{"compound": "LiCa4B3N6", "space_group": "Im-3m", "method": "Kwant, on bands from HSE06 with spin-orbit coupling", "remark": "or more, for an indirect gap, without phonons", "zero-bias specific tunnel resistance [log₁₀ of Ω cm²]": 5}
{"compound": "triclinic K2PbO2", "space_group": "P-1, #2", "method": "Kwant, on bands from HSE06 with spin-orbit coupling", "remark": "or more", "zero-bias specific tunnel resistance [log₁₀ of Ω cm²]": 5}
{"compound": "LiInGeO4", "space_group": "Pnma", "method": "Kwant, on bands from HSE06 with spin-orbit coupling", "remark": "or more", "zero-bias specific tunnel resistance [log₁₀ of Ω cm²]": 5}
{"compound": "SnO2", "space_group": "I-42d", "method": "Kwant, on bands from HSE06 with spin-orbit coupling", "remark": "or more", "zero-bias specific tunnel resistance [log₁₀ of Ω cm²]": 5}
{"compound": "inverse spinel Zn2SnO4", "space_group": "Imma", "method": "Kwant, on bands from HSE06 with spin-orbit coupling", "remark": "or more", "zero-bias specific tunnel resistance [log₁₀ of Ω cm²]": 5}
{"compound": "rhombohedral AlSiP", "space_group": "R3m, #160", "system": "plane: (0 1 2), donors: 5, acceptors: 5, bias: 0.3", "method": "Kwant, on bands from HSE06 with spin-orbit coupling", "remark": "or more, for an indirect gap, without phonons", "zero-bias specific tunnel resistance [log₁₀ of Ω cm²]": 5}